{"formula": "Al2CoMn", "sg": "No. 123", "xc": "DFT-r2SCAN", "cell volume per atom [Å3/atom]": 12}